DFT results

## Pb2ZrTiO6 (P4/mmm, #123)
PBE results
theoretical min. direct gap: 1.669 eV